According to r2SCAN on HSE06 geometries, the lanthanum–fluorine complex (La_Hf–F_O) in ordered Hf0.5Zr0.5O2 (#7) (polar orthorhombic phase, Hf and Zr in alternate (001) planes, charge -1, spin 1/2, on the O site with 1 Hf and 2 Zr at a mean 2.11 Å, about C1 symmetry, nucleus: Zr with 6 O at 2.10 to 2.40 Å and 1 F at 2.16 Å, with the most spin) (remark: hardly checked against measurements for such a metal; the orbital term is left out, and may be large; the isotropic part lacks core polarization; in a test radical the isotropic part was over 25% off the all-electron value) has an anisotropic component (A∥ − A_iso)/2 of the ⁹¹Zr hyperfine tensor of -11.5 MHz.